LuGe$_3$ (space group Cmcm, orthorhombic) / r2SCAN+rVV10 / magnetic moment: 0.00 μB per atom
RaCaH3 (space group Pm-3m) / r²SCAN / magnetic moment: 0.00 μB per atom